Relaxed structures from a DFT study of Al substituting for Si at the coincidence interface of Si-terminated CoSi2(111) with N-terminated wurtzite AlN(000-1)

They can include metastable forms and reference structures, such as a clean host or a free molecule. Learned potentials proposed many of the starting structures, and made any amorphous part.

A periodic cell (Al53Co36N52Si71), relaxed in r2SCAN with the first 53 atoms held:
212
Lattice="11.2757 0 0 -5.6379 9.765 0 -1.1469 0.1713 22.6088" pbc="T T T"
Co 1.336 0.037 0.411
Co 5.09 0.062 0.425
Co 3.143 3.246 0.444
Co -0.554 3.274 0.433
Co -2.417 6.636 0.377
Co 5.113 6.554 0.401
Co 3.284 9.759 0.373
Co 6.971 3.286 0.582
Si -0.534 5.492 1.172
Si 3.195 5.456 1.185
Si 1.358 8.713 1.197
Si 5.07 2.213 1.343
Si 8.859 2.172 1.307
Si 6.989 5.485 1.274
Si 5.119 8.709 1.316
Si -2.42 8.757 1.317
Si 1.305 2.182 1.351
N 0.176 6.709 19.482
N 4.488 2.232 19.63
N 7.559 2.936 19.614
N -0.649 3.712 19.625
N 2.351 4.533 19.625
N 5.415 5.24 19.62
N -2.798 5.924 19.609
N 3.19 7.514 19.621
N -2.012 8.928 19.637
N 0.988 9.7 19.614
N 9.715 0.719 19.677
N 1.488 1.466 19.693
N -5.023 8.213 19.681
Al 6.229 1.706 20.177
Al 4.09 4 20.186
Al 7.144 4.7 20.184
Al -1.04 5.482 20.207
Al 1.856 6.281 20.202
Al -0.272 8.388 20.196
Al 3.259 0.918 20.273
Al -1.973 2.517 20.271
Al 1.117 3.248 20.291
Al 4.889 6.96 20.266
Al -3.301 7.631 20.295
Al 2.716 9.279 20.291
Al 0.179 0.21 20.4
Si 0.177 4.501 22.486
Si -5.459 7.832 22.547
Si 2.111 7.807 22.468
Si -1.71 7.852 22.473
Si -1.66 1.294 22.553
Si 2.057 1.276 22.568
Si 5.848 1.311 22.583
Si 3.943 4.515 22.59
Si -3.594 4.557 22.588
Co 0.189 6.721 22.59
Si 8.862 0.028 2.749
Si -2.425 6.583 2.744
Si 1.344 6.567 2.715
Si 1.336 0.037 2.791
Si 5.085 0.053 2.776
Si -0.535 3.277 2.772
Si 3.196 3.263 2.803
Si 6.968 3.279 2.846
Si 5.093 6.569 2.754
Co -0.515 5.492 3.434
Co 3.195 5.476 3.441
Co 6.966 5.494 3.515
Co 1.331 8.719 3.48
Co 1.317 2.175 3.632
Co 5.077 2.185 3.626
Co 8.875 2.17 3.563
Co -2.418 8.735 3.583
Co 5.084 8.738 3.591
Si -2.405 4.389 4.173
Si 1.335 4.38 4.287
Si 5.075 4.402 4.277
Si -0.537 7.649 4.316
Si 3.2 7.634 4.317
Si -4.311 7.664 4.33
Si -0.551 1.111 4.44
Si 6.991 1.104 4.369
Si 3.192 1.111 4.457
Si -0.508 5.508 5.73
Si 3.183 5.477 5.732
Si 8.879 2.185 5.821
Si 6.945 5.543 5.763
Si 1.346 8.725 5.8
Si 1.313 2.132 5.929
Si 5.086 2.184 5.875
Si -2.417 8.731 5.867
Si 5.052 8.791 5.901
Co -2.423 4.441 6.408
Co 1.344 4.405 6.587
Co 5.073 4.437 6.596
Co 3.152 7.608 6.614
Co -0.507 7.634 6.668
Co -4.323 7.734 6.658
Co 7.068 1.122 6.78
Co 3.175 1.066 6.872
Co -0.604 1.127 6.961
Si -0.569 3.393 7.119
Si 7.005 3.363 7.063
Si 5.061 6.601 7.143
Si 5.145 0.054 7.249
Si 3.19 3.295 7.213
Si -2.448 6.549 7.161
Si 1.323 6.479 7.469
Si 3.192 9.609 7.589
Si -4.339 9.783 7.756
Si -2.433 4.155 8.702
Si 5.172 3.727 8.761
Si 1.424 4.216 8.886
Si -0.615 7.229 8.923
Si 3.21 7.229 8.873
Si -4.499 7.431 8.917
Si 6.93 0.536 9.003
Si -0.783 0.744 9.226
Co 7.14 2.756 9.182
Co 5.085 5.906 9.248
Co 3.252 2.586 9.33
Co -0.56 3.061 9.29
Co -2.58 6.261 9.372
Co -1.012 9.456 9.372
Co 1.433 6.293 10.043
Co 2.917 9.102 10.142
Si 6.988 4.871 10.185
Si 8.916 2.137 10.339
Si 3.564 4.561 10.337
Si -0.745 5.185 10.283
Co -4.766 9.527 10.258
Al 5.418 1.79 10.397
Si 1.171 2.311 10.414
Si 4.938 7.779 10.494
Si -2.892 8.134 10.49
Si 0.619 8.452 10.518
Si 2.999 0.748 10.567
N 7.067 4.772 12.049
N 9.168 2.373 12.122
N 1.076 3.025 12.143
N 3.975 4.106 12.116
N -1.036 5.349 12.101
N 6.064 1.756 12.22
N 1.907 6.189 12.19
N 4.964 7.134 12.196
N -0.076 8.471 12.22
N 2.771 9.244 12.236
N 0.242 0.178 12.295
N -3.107 7.758 12.261
N 3.226 0.934 12.368
Al -2.796 5.934 12.635
Al 9.759 0.626 12.737
Al 7.437 2.977 12.671
Al -0.692 3.566 12.662
Al 5.334 5.326 12.664
Al 0.233 6.669 12.742
Al 3.152 7.495 12.737
Al 2.242 4.46 12.756
Al -4.918 8.263 12.817
Al 1.103 9.823 12.821
Al 1.482 1.362 12.927
Al 4.406 2.318 12.851
Al -1.819 8.989 12.862
N 7.533 2.975 14.595
N -0.685 3.661 14.579
N 5.371 5.236 14.59
N -2.842 5.94 14.567
N 0.164 6.704 14.644
N 9.741 0.7 14.659
N 4.48 2.263 14.718
N 2.312 4.442 14.651
N 3.213 7.47 14.655
N -4.977 8.203 14.703
N -1.938 8.973 14.721
N 1.053 9.761 14.699
N 1.49 1.441 14.776
Al -2.001 2.444 15.215
Al 7.112 4.725 15.196
Al -1.124 5.42 15.183
Al 1.915 6.215 15.211
Al 4.954 6.982 15.238
Al -3.25 7.689 15.249
Al 2.796 9.23 15.245
Al 0.179 0.185 15.296
Al 3.226 0.957 15.314
Al 6.237 1.746 15.253
Al 1.033 3.195 15.277
Al 4.061 4.013 15.262
Al -0.217 8.466 15.261
N -1.986 2.456 17.125
N 7.12 4.715 17.109
N -1.121 5.432 17.076
N 1.926 6.225 17.1
N 4.951 6.98 17.142
N -3.281 7.694 17.147
N -0.252 8.469 17.132
N 2.782 9.238 17.145
N 0.179 0.199 17.19
N 3.216 0.95 17.195
N 6.24 1.723 17.15
N 1.053 3.212 17.166
N 4.08 3.993 17.155
Al 0.179 6.702 17.631
Al 4.502 2.227 17.735
Al 7.56 2.959 17.714
Al -0.682 3.703 17.727
Al 2.338 4.493 17.73
Al 5.396 5.238 17.724
Al -2.831 5.946 17.711
Al 3.21 7.487 17.718
Al -1.989 8.948 17.74
Al 1.039 9.718 17.718
Al 9.723 0.708 17.768
Al 1.475 1.454 17.783
Al -5.016 8.215 17.769

A periodic cell (Al53Co36N52Si71), relaxed in r2SCAN with the first 53 atoms held:
212
Lattice="11.2757 0 0 -5.6379 9.765 0 -1.1469 0.1713 22.6088" pbc="T T T"
Co 1.336 0.037 0.411
Co 5.09 0.062 0.425
Co 3.143 3.246 0.444
Co -0.554 3.274 0.433
Co -2.417 6.636 0.377
Co 5.113 6.554 0.401
Co 3.284 9.759 0.373
Co 6.971 3.286 0.582
Si -0.534 5.492 1.172
Si 3.195 5.456 1.185
Si 1.358 8.713 1.197
Si 5.07 2.213 1.343
Si 8.859 2.172 1.307
Si 6.989 5.485 1.274
Si 5.119 8.709 1.316
Si -2.42 8.757 1.317
Si 1.305 2.182 1.351
N 0.176 6.709 19.482
N 4.488 2.232 19.63
N 7.559 2.936 19.614
N -0.649 3.712 19.625
N 2.351 4.533 19.625
N 5.415 5.24 19.62
N -2.798 5.924 19.609
N 3.19 7.514 19.621
N -2.012 8.928 19.637
N 0.988 9.7 19.614
N 9.715 0.719 19.677
N 1.488 1.466 19.693
N -5.023 8.213 19.681
Al 6.229 1.706 20.177
Al 4.09 4 20.186
Al 7.144 4.7 20.184
Al -1.04 5.482 20.207
Al 1.856 6.281 20.202
Al -0.272 8.388 20.196
Al 3.259 0.918 20.273
Al -1.973 2.517 20.271
Al 1.117 3.248 20.291
Al 4.889 6.96 20.266
Al -3.301 7.631 20.295
Al 2.716 9.279 20.291
Al 0.179 0.21 20.4
Si 0.177 4.501 22.486
Si -5.459 7.832 22.547
Si 2.111 7.807 22.468
Si -1.71 7.852 22.473
Si -1.66 1.294 22.553
Si 2.057 1.276 22.568
Si 5.848 1.311 22.583
Si 3.943 4.515 22.59
Si -3.594 4.557 22.588
Co 0.189 6.721 22.59
Si 8.867 0.028 2.747
Si -2.423 6.576 2.744
Si 1.345 6.564 2.711
Si 1.341 0.036 2.789
Si 5.086 0.052 2.773
Si -0.534 3.268 2.774
Si 3.198 3.263 2.801
Si 6.967 3.276 2.848
Si 5.094 6.566 2.754
Co -0.509 5.479 3.429
Co 3.193 5.474 3.442
Co 6.965 5.49 3.516
Co 1.334 8.721 3.468
Co 1.324 2.173 3.635
Co 5.073 2.183 3.631
Co 8.874 2.166 3.57
Co -2.416 8.733 3.579
Co 5.091 8.737 3.587
Si -2.404 4.387 4.176
Si 1.341 4.371 4.3
Si 5.072 4.397 4.284
Si -0.531 7.639 4.294
Si 3.202 7.636 4.303
Si -4.306 7.659 4.33
Si -0.545 1.111 4.44
Si 6.986 1.104 4.37
Si 3.194 1.105 4.466
Si -0.496 5.482 5.719
Si 3.18 5.479 5.731
Si 8.877 2.167 5.831
Si 6.945 5.527 5.762
Si 1.346 8.731 5.779
Si 1.33 2.128 5.934
Si 5.078 2.172 5.889
Si -2.404 8.725 5.858
Si 5.07 8.791 5.891
Co -2.423 4.426 6.413
Co 1.365 4.388 6.62
Co 5.055 4.436 6.604
Co -0.481 7.61 6.616
Co 3.156 7.629 6.594
Co -4.308 7.72 6.66
Co 7.048 1.11 6.784
Co 3.171 1.043 6.899
Co -0.58 1.126 6.945
Si -0.572 3.388 7.125
Si 7 3.354 7.072
Si -2.424 6.548 7.12
Si 5.065 6.612 7.118
Si 3.201 3.263 7.271
Si -0.509 9.772 7.273
Si 1.336 6.482 7.441
Si 3.203 9.647 7.558
Si -4.343 9.75 7.782
Si -2.431 4.16 8.716
Si 5.206 3.745 8.771
Si 3.18 7.326 8.836
Si 1.448 4.237 8.912
Si -0.593 7.3 8.88
Si -4.514 7.361 8.925
Si 6.924 0.52 9.009
Si -0.766 0.774 9.212
Co 7.138 2.708 9.182
Co 4.967 5.931 9.208
Co -0.524 3.088 9.297
Co -2.515 6.315 9.322
Co 3.398 2.526 9.406
Co -0.965 9.545 9.445
Co 1.503 6.283 10.078
Al 6.973 4.921 10.232
Co 2.93 9.141 10.154
Si 5.462 1.807 10.335
Si 8.942 2.176 10.334
Si -0.74 5.227 10.271
Co -4.799 9.495 10.268
Si 1.214 2.324 10.409
Si 3.591 4.53 10.376
Si 4.929 7.747 10.501
Si -2.903 8.132 10.489
Si 0.657 8.427 10.526
Si 2.969 0.719 10.594
N 6.044 1.763 12.121
N 9.172 2.388 12.122
N 1.084 3.032 12.144
N 3.972 4.119 12.147
N 7.063 4.789 12.142
N -1.034 5.365 12.097
N 1.907 6.198 12.2
N 4.956 7.129 12.21
N -0.073 8.467 12.216
N 2.771 9.255 12.235
N 0.234 0.178 12.301
N -3.111 7.751 12.262
N 3.208 0.924 12.378
Al 9.758 0.638 12.737
Al 7.436 2.999 12.661
Al -0.687 3.58 12.655
Al 5.337 5.329 12.712
Al -2.798 5.934 12.672
Al 3.152 7.504 12.748
Al 4.389 2.32 12.804
Al 2.238 4.469 12.77
Al 0.231 6.672 12.752
Al -4.923 8.263 12.819
Al 1.097 9.825 12.801
Al 1.47 1.365 12.932
Al -1.822 8.982 12.859
N 7.524 2.966 14.587
N -0.687 3.668 14.576
N 5.36 5.244 14.623
N -2.835 5.947 14.594
N 9.739 0.706 14.658
N 4.486 2.263 14.685
N 2.307 4.447 14.661
N 0.166 6.708 14.651
N 3.209 7.479 14.662
N -4.978 8.204 14.707
N -1.94 8.973 14.719
N 1.046 9.773 14.68
N 1.486 1.446 14.779
Al -2.005 2.448 15.21
Al 7.11 4.725 15.193
Al -1.121 5.424 15.195
Al 1.916 6.22 15.219
Al 2.79 9.241 15.241
Al 0.177 0.188 15.296
Al 3.228 0.961 15.301
Al 6.23 1.749 15.256
Al 1.028 3.198 15.28
Al 4.058 4.007 15.261
Al 4.95 6.99 15.251
Al -3.251 7.694 15.258
Al -0.219 8.472 15.259
N 6.237 1.724 17.149
N -1.988 2.459 17.122
N 7.12 4.713 17.109
N -1.118 5.433 17.084
N 1.927 6.228 17.105
N -0.252 8.472 17.13
N 2.778 9.243 17.142
N 0.177 0.201 17.191
N 3.217 0.953 17.187
N 1.05 3.213 17.168
N 4.078 3.989 17.155
N 4.949 6.984 17.151
N -3.282 7.698 17.153
Al 0.179 6.705 17.632
Al 4.5 2.227 17.738
Al 7.559 2.96 17.715
Al -0.683 3.704 17.729
Al 2.337 4.493 17.73
Al 5.395 5.238 17.721
Al -2.832 5.947 17.711
Al 3.208 7.492 17.72
Al -1.99 8.952 17.739
Al 1.037 9.72 17.72
Al 9.721 0.711 17.767
Al 1.475 1.455 17.781
Al -5.017 8.218 17.773

A periodic cell (Al53Co36N52Si71), relaxed in r2SCAN with the first 53 atoms held:
212
Lattice="11.2757 0 0 -5.6379 9.765 0 -1.1469 0.1713 22.6088" pbc="T T T"
Co 1.336 0.037 0.411
Co 5.09 0.062 0.425
Co 3.143 3.246 0.444
Co -0.554 3.274 0.433
Co -2.417 6.636 0.377
Co 5.113 6.554 0.401
Co 3.284 9.759 0.373
Co 6.971 3.286 0.582
Si -0.534 5.492 1.172
Si 3.195 5.456 1.185
Si 1.358 8.713 1.197
Si 5.07 2.213 1.343
Si 8.859 2.172 1.307
Si 6.989 5.485 1.274
Si 5.119 8.709 1.316
Si -2.42 8.757 1.317
Si 1.305 2.182 1.351
N 0.176 6.709 19.482
N 4.488 2.232 19.63
N 7.559 2.936 19.614
N -0.649 3.712 19.625
N 2.351 4.533 19.625
N 5.415 5.24 19.62
N -2.798 5.924 19.609
N 3.19 7.514 19.621
N -2.012 8.928 19.637
N 0.988 9.7 19.614
N 9.715 0.719 19.677
N 1.488 1.466 19.693
N -5.023 8.213 19.681
Al 6.229 1.706 20.177
Al 4.09 4 20.186
Al 7.144 4.7 20.184
Al -1.04 5.482 20.207
Al 1.856 6.281 20.202
Al -0.272 8.388 20.196
Al 3.259 0.918 20.273
Al -1.973 2.517 20.271
Al 1.117 3.248 20.291
Al 4.889 6.96 20.266
Al -3.301 7.631 20.295
Al 2.716 9.279 20.291
Al 0.179 0.21 20.4
Si 0.177 4.501 22.486
Si -5.459 7.832 22.547
Si 2.111 7.807 22.468
Si -1.71 7.852 22.473
Si -1.66 1.294 22.553
Si 2.057 1.276 22.568
Si 5.848 1.311 22.583
Si 3.943 4.515 22.59
Si -3.594 4.557 22.588
Co 0.189 6.721 22.59
Si 8.868 0.031 2.75
Si -2.42 6.58 2.746
Si 1.349 6.565 2.723
Si 1.34 0.037 2.794
Si 5.09 0.053 2.777
Si -0.533 3.273 2.775
Si 3.202 3.261 2.807
Si 6.977 3.282 2.841
Si 5.098 6.569 2.756
Co -0.51 5.485 3.435
Co 3.202 5.474 3.445
Co 6.97 5.49 3.515
Co 1.339 8.721 3.48
Co 1.321 2.174 3.635
Co 5.096 2.191 3.621
Co 8.875 2.173 3.566
Co -2.414 8.735 3.58
Co 5.087 8.74 3.593
Si -2.401 4.392 4.188
Si 1.343 4.376 4.299
Si 5.081 4.4 4.287
Si -0.532 7.647 4.312
Si 3.207 7.633 4.325
Si -4.304 7.66 4.326
Si 3.211 1.118 4.446
Si 6.997 1.103 4.377
Si -0.547 1.115 4.45
Si -0.497 5.497 5.731
Si 3.195 5.471 5.739
Si 8.876 2.2 5.814
Si 6.954 5.529 5.763
Si 1.357 8.726 5.802
Si 1.331 2.125 5.943
Si 5.119 2.188 5.873
Si -2.41 8.741 5.875
Si 5.067 8.794 5.91
Co -2.421 4.439 6.433
Co 1.362 4.404 6.606
Co 5.084 4.437 6.612
Co -0.482 7.618 6.644
Co 3.155 7.6 6.622
Co -4.309 7.689 6.634
Co 3.269 1.108 6.794
Co 7.091 1.113 6.809
Co -0.646 1.154 6.946
Si -0.556 3.404 7.127
Si 7.011 3.353 7.095
Si 5.068 6.603 7.142
Si 3.204 3.289 7.249
Si -2.426 6.559 7.153
Si -0.483 9.788 7.27
Si 1.325 6.48 7.483
Si 3.206 9.593 7.608
Al -4.27 9.82 7.798
Si -2.431 4.136 8.727
Si 5.189 3.737 8.776
Si 1.429 4.216 8.894
Si 3.212 7.243 8.879
Si -0.654 7.283 8.902
Si -4.508 7.438 8.915
Si 6.938 0.537 9.034
Si -0.756 0.75 9.219
Co 7.126 2.75 9.233
Co -0.542 3.064 9.297
Co 5.081 5.905 9.253
Co 3.368 2.539 9.394
Co -2.587 6.255 9.367
Co -0.977 9.541 9.439
Co 1.449 6.276 10.06
Co 2.947 9.126 10.146
Si 6.988 4.887 10.192
Si 5.428 1.79 10.33
Si 8.938 2.122 10.336
Si 3.557 4.571 10.346
Si -0.743 5.205 10.276
Co -4.814 9.497 10.345
Si 1.196 2.321 10.42
Si 4.942 7.745 10.52
Si -2.9 8.128 10.49
Si 0.637 8.421 10.516
Si 2.955 0.724 10.589
N 6.03 1.757 12.117
N 9.165 2.37 12.121
N 1.076 3.03 12.149
N 3.958 4.121 12.123
N 7.055 4.777 12.052
N -1.043 5.351 12.098
N 1.895 6.194 12.198
N 4.948 7.121 12.222
N -0.083 8.464 12.212
N 2.763 9.247 12.236
N 0.226 0.176 12.332
N -3.113 7.749 12.263
N 3.203 0.923 12.377
Al 7.429 2.981 12.636
Al -2.801 5.931 12.64
Al 9.747 0.627 12.75
Al -0.696 3.568 12.657
Al 5.322 5.322 12.679
Al 0.221 6.667 12.748
Al 3.141 7.496 12.748
Al 4.378 2.323 12.798
Al 2.231 4.467 12.765
Al -4.928 8.256 12.825
Al 1.089 9.817 12.799
Al 1.467 1.364 12.938
Al -1.828 8.983 12.861
N 7.516 2.968 14.567
N -0.693 3.661 14.577
N 5.363 5.235 14.598
N -2.848 5.936 14.57
N 0.157 6.704 14.648
N 9.73 0.701 14.666
N 4.479 2.261 14.68
N 2.303 4.444 14.657
N 3.202 7.473 14.663
N -4.982 8.198 14.711
N -1.945 8.97 14.72
N 1.039 9.77 14.678
N 1.482 1.444 14.784
Al 6.225 1.748 15.248
Al -2.013 2.445 15.208
Al 7.104 4.72 15.191
Al -1.131 5.419 15.186
Al 1.908 6.215 15.217
Al 4.946 6.982 15.242
Al 2.783 9.235 15.244
Al 0.173 0.184 15.296
Al 3.224 0.959 15.302
Al 1.024 3.196 15.281
Al 4.056 4.006 15.254
Al -3.256 7.687 15.252
Al -0.225 8.468 15.258
N 6.235 1.724 17.144
N -1.993 2.458 17.12
N 4.076 3.988 17.149
N 7.117 4.711 17.105
N -1.124 5.432 17.078
N 1.922 6.225 17.103
N 4.946 6.979 17.145
N -3.284 7.693 17.149
N -0.254 8.47 17.129
N 2.774 9.239 17.143
N 0.174 0.198 17.191
N 3.215 0.951 17.188
N 1.047 3.212 17.168
Al 0.175 6.703 17.631
Al 4.498 2.226 17.736
Al 7.556 2.958 17.715
Al -0.687 3.703 17.728
Al 2.335 4.491 17.729
Al 5.392 5.236 17.722
Al -2.835 5.945 17.711
Al 3.205 7.488 17.719
Al -1.992 8.949 17.738
Al 1.034 9.719 17.72
Al 9.718 0.709 17.766
Al 1.473 1.453 17.781
Al -5.019 8.214 17.77

A periodic cell (Al53Co36N52Si71), relaxed in r2SCAN with the first 53 atoms held:
212
Lattice="11.2757 0 0 -5.6379 9.765 0 -1.1469 0.1713 22.6088" pbc="T T T"
Co 1.336 0.037 0.411
Co 5.09 0.062 0.425
Co 3.143 3.246 0.444
Co -0.554 3.274 0.433
Co -2.417 6.636 0.377
Co 5.113 6.554 0.401
Co 3.284 9.759 0.373
Co 6.971 3.286 0.582
Si -0.534 5.492 1.172
Si 3.195 5.456 1.185
Si 1.358 8.713 1.197
Si 5.07 2.213 1.343
Si 8.859 2.172 1.307
Si 6.989 5.485 1.274
Si 5.119 8.709 1.316
Si -2.42 8.757 1.317
Si 1.305 2.182 1.351
N 0.176 6.709 19.482
N 4.488 2.232 19.63
N 7.559 2.936 19.614
N -0.649 3.712 19.625
N 2.351 4.533 19.625
N 5.415 5.24 19.62
N -2.798 5.924 19.609
N 3.19 7.514 19.621
N -2.012 8.928 19.637
N 0.988 9.7 19.614
N 9.715 0.719 19.677
N 1.488 1.466 19.693
N -5.023 8.213 19.681
Al 6.229 1.706 20.177
Al 4.09 4 20.186
Al 7.144 4.7 20.184
Al -1.04 5.482 20.207
Al 1.856 6.281 20.202
Al -0.272 8.388 20.196
Al 3.259 0.918 20.273
Al -1.973 2.517 20.271
Al 1.117 3.248 20.291
Al 4.889 6.96 20.266
Al -3.301 7.631 20.295
Al 2.716 9.279 20.291
Al 0.179 0.21 20.4
Si 0.177 4.501 22.486
Si -5.459 7.832 22.547
Si 2.111 7.807 22.468
Si -1.71 7.852 22.473
Si -1.66 1.294 22.553
Si 2.057 1.276 22.568
Si 5.848 1.311 22.583
Si 3.943 4.515 22.59
Si -3.594 4.557 22.588
Co 0.189 6.721 22.59
Si -2.425 6.585 2.746
Si 1.344 6.572 2.721
Si 1.339 0.041 2.792
Si 8.862 0.037 2.752
Si 5.088 0.057 2.776
Si -0.536 3.286 2.775
Si 3.2 3.271 2.801
Si 6.971 3.285 2.847
Si 5.096 6.573 2.755
Co -0.518 5.5 3.443
Co 3.198 5.482 3.443
Co 6.968 5.495 3.517
Co 1.333 8.726 3.484
Co 1.321 2.182 3.627
Co 5.08 2.191 3.629
Co 8.876 2.183 3.571
Co -2.414 8.739 3.585
Co 5.083 8.745 3.588
Si -2.407 4.398 4.205
Si 1.335 4.386 4.283
Si 5.077 4.407 4.284
Si 3.202 7.641 4.321
Si -4.31 7.667 4.32
Si -0.534 7.659 4.328
Si -0.548 1.122 4.437
Si 6.994 1.114 4.374
Si 3.195 1.12 4.455
Si -0.51 5.522 5.739
Si 3.189 5.485 5.734
Si 8.881 2.21 5.829
Si 6.945 5.549 5.765
Si 1.352 8.739 5.803
Si 1.322 2.149 5.921
Si 5.09 2.201 5.88
Si -2.412 8.748 5.867
Si 5.051 8.802 5.893
Co -2.43 4.471 6.457
Co 1.347 4.415 6.575
Co 5.077 4.446 6.61
Co 3.153 7.62 6.623
Co -4.328 7.744 6.633
Co -0.497 7.655 6.696
Co 7.075 1.134 6.791
Co -0.591 1.148 6.938
Co 3.179 1.078 6.869
Si -0.562 3.412 7.129
Si 7.002 3.364 7.093
Si 5.063 6.613 7.141
Si 5.149 0.078 7.245
Si 3.19 3.301 7.226
Si -2.452 6.592 7.156
Si 1.334 6.477 7.475
Si 3.211 9.631 7.581
Si -4.335 9.774 7.732
Si -2.443 4.073 8.742
Si 5.177 3.731 8.78
Si 1.433 4.206 8.869
Si -0.612 7.182 8.94
Si 3.211 7.249 8.883
Si -4.489 7.419 8.895
Si 6.944 0.512 9.025
Si -0.725 0.77 9.184
Co 7.101 2.719 9.222
Co 5.091 5.894 9.239
Co -0.546 3.045 9.293
Co -2.586 6.194 9.345
Co 3.303 2.66 9.359
Co -0.883 9.417 9.37
Co 1.488 6.223 10.077
Co 3.02 9.177 10.134
Si 6.98 4.864 10.193
Si 5.392 1.752 10.31
Si 8.927 2.079 10.332
Si -0.747 5.153 10.285
Co -4.843 9.428 10.27
Si 1.195 2.352 10.426
Si 3.544 4.62 10.36
Si 4.956 7.695 10.518
Si -2.856 8.071 10.463
Si 0.699 8.372 10.516
Al 3.021 0.726 10.56
N 7.058 4.76 12.049
N 6.041 1.74 12.107
N 9.17 2.357 12.114
N 3.967 4.117 12.126
N -1.039 5.335 12.098
N 1.071 3.029 12.161
N 1.907 6.18 12.202
N 4.956 7.107 12.223
N -3.108 7.727 12.245
N -0.061 8.445 12.201
N 2.778 9.236 12.224
N 0.248 0.162 12.289
N 3.223 0.914 12.434
Al 7.432 2.962 12.633
Al -2.799 5.914 12.641
Al 9.767 0.615 12.736
Al -0.695 3.554 12.668
Al 5.33 5.307 12.688
Al 0.227 6.652 12.748
Al 4.389 2.303 12.802
Al 2.241 4.451 12.774
Al 3.151 7.487 12.752
Al -4.914 8.247 12.815
Al 1.097 9.808 12.791
Al 1.49 1.35 12.926
Al -1.823 8.975 12.851
N 7.524 2.958 14.565
N -0.691 3.653 14.582
N 5.372 5.23 14.604
N -2.844 5.925 14.569
N 0.165 6.691 14.646
N 9.741 0.691 14.656
N 4.496 2.262 14.69
N 2.31 4.435 14.664
N 3.209 7.466 14.662
N -4.975 8.194 14.702
N -1.936 8.946 14.718
N 1.048 9.76 14.673
N 1.48 1.435 14.78
Al 6.232 1.739 15.248
Al -2.007 2.434 15.206
Al 7.111 4.709 15.192
Al -1.126 5.411 15.188
Al 1.915 6.206 15.219
Al 4.954 6.977 15.241
Al 2.791 9.229 15.24
Al 0.18 0.177 15.296
Al 3.231 0.949 15.277
Al 1.029 3.185 15.28
Al 4.064 3.998 15.258
Al -3.25 7.677 15.251
Al -0.218 8.458 15.255
N 6.241 1.718 17.145
N -1.99 2.452 17.12
N 7.121 4.705 17.106
N -1.121 5.428 17.079
N 1.926 6.221 17.105
N 4.95 6.976 17.145
N -3.282 7.688 17.149
N -0.249 8.466 17.128
N 2.779 9.236 17.141
N 0.177 0.193 17.192
N 3.219 0.946 17.177
N 1.05 3.208 17.169
N 4.08 3.985 17.154
Al 0.178 6.699 17.631
Al 4.5 2.22 17.731
Al 7.559 2.953 17.715
Al -0.683 3.698 17.727
Al 2.338 4.487 17.729
Al 5.395 5.232 17.721
Al -2.832 5.941 17.711
Al 3.209 7.485 17.718
Al -1.989 8.947 17.733
Al 1.038 9.714 17.718
Al 9.722 0.704 17.766
Al 1.479 1.448 17.776
Al -5.016 8.21 17.77
